First-principles data

According to r2SCAN meta-GGA, Ta2Zn2CuO8 in C2/c has a sizes of spin moments (with spin-orbit coupling, Cu) of 0.71 μB and a net spin moment (with spin-orbit coupling) of 1.00 μB per formula unit.